{"formula": "amorphous In-Ga-Zn oxide (In:Ga:Zn = 1:2:1)", "case": "In atom (neighbours O at 2.05, 2.18, 2.20, 2.21, 2.21 and 2.49 Å; nearest metal Ga at 3.11 Å; 4.61 Å from the defect) at an O vacancy (charge +1; the missing O was bonded to 3 Ga; nearest metals Ga at 1.8 Å, Ga at 1.9 Å, Ga at 2.2 Å, Zn at 2.8 Å and Ga at 3.5 Å)", "xc": "DFT-r2SCAN", "remark": "a learned potential made the glass; this form is never the stable one in HSE06", "atomic s spin population ρs in the PAW sphere [electrons]": 0.002, "p-orbital spin population in the atom's PAW sphere [electrons]": 0.000, "l = 2 spin population in the atom's PAW augmentation sphere [electrons]": 0.001}
{"formula": "amorphous In-Zn oxide (In:Zn = 2:1)", "case": "O atom (neighbours Zn at 1.92 Å (which has 3 O), In at 2.14 Å (6 O), In at 2.16 Å (4 O), Zn at 2.16 Å (4 O); 2.55 Å from the defect) at an O vacancy with one H 2.6 Å away (charge 0; as H on metal; the missing O was bonded to 3 In and 1 Zn; the metals nearest to the vacant site are In at 1.8 Å, Zn at 1.9 Å, In at 2.2 Å, In at 2.7 Å and In at 3.4 Å)", "xc": "DFT-r2SCAN", "remark": "a learned potential made the glass; the structure isn't a minimum in HSE06; it may ionize in a larger cell; this form is never the stable one in HSE06", "atomic s spin population ρs in the PAW sphere [electrons]": 0.004, "p-orbital spin population in the atom's PAW sphere [electrons]": 0.046}
{"formula": "amorphous-phase InGaZnO4", "case": "In atom (neighbours O at 2.07, 2.10, 2.17, 2.17 and 2.18 Å; nearest metal Ga at 3.02 Å; 4.96 Å from the defect) at an O vacancy holding one H (charge 0; as H on metal; the missing O was bonded to 3 In and 1 Zn; nearest metals Zn at 1.8 Å, In at 2.2 Å, In at 2.4 Å, In at 2.4 Å and Ga at 3.7 Å)", "xc": "DFT-r2SCAN", "remark": "a learned potential made the glass; it may ionize in a larger cell; this form is never the stable one in HSE06", "atomic s spin population ρs in the PAW sphere [electrons]": 0.003, "p-orbital spin population in the atom's PAW sphere [electrons]": 0.003, "l = 2 spin population in the atom's PAW augmentation sphere [electrons]": 0.001}
{"formula": "amorphous indium gallium oxide with an atomic In:Ga ratio of 1:5", "case": "O atom (neighbours Ga at 1.82 Å (which has 4 O), Ga at 1.85 Å (3 O), In at 2.35 Å (5 O); 3.48 Å from the defect) at an O vacancy with one H 3.1 Å away (charge 0; as a hydroxyl; the missing O was bonded to 1 In and 2 Ga; the metals nearest to the vacant site are Ga at 1.5 Å, Ga at 1.5 Å, Ga at 3.0 Å, In at 3.0 Å and In at 3.4 Å)", "xc": "HSE06 on r2SCAN geometries", "remark": "a learned potential made the glass; this form is never the stable one in HSE06", "atomic s spin population ρs in the PAW sphere [electrons]": 0.006, "p-orbital spin population in the atom's PAW sphere [electrons]": 0.054}